{"compound": "near-interfacial Ti_Si defect with H incorporated in Si4O5N2-on-Si(001)", "system": "3.1 Å deep in Si, measured from interface 1", "method": "HSE06", "remark": "one site in one model", "net spin moment (charge state -1) [μB]": 0.00}
{"compound": "an O vacancy near the interface of orthorhombic HfO2(100) on amorphous SiO2", "system": "5.9 Å into the amorphous SiO2 from interface 2, at a site bonded to 2 Si", "method": "HSE06", "remark": "one site in one model", "net spin moment (charge state 0) [μB]": 0.00, "shortest distance across the vacancy, Si-Si (charge state 0) [Å]": 2.42}